Computed values

## Al3WHf2 [R-3m]
SG4 results
elastic stiffness constant C33: 289.7 GPa
elastic stiffness constant C44: 112.7 GPa
VRH Poisson's ratio: 0.230
polycrystalline longitudinal sound velocity: 5.359 km s⁻¹
transverse sound velocity v_t of the polycrystalline aggregate: 3.175 km s⁻¹
Debye temperature (elastic): 405.4 K